First-principles data

tetragonal NaBa$_7$Pt (I4mm)
functional: r²SCAN
calculated bandgap energy: 0.00 eV

Ir2GeSi (Pmc21)
functional: anisotropic Eliashberg theory in r²SCAN
superconducting transition temperature from anisotropic Eliashberg theory with the r2SCAN functional: 7.7 K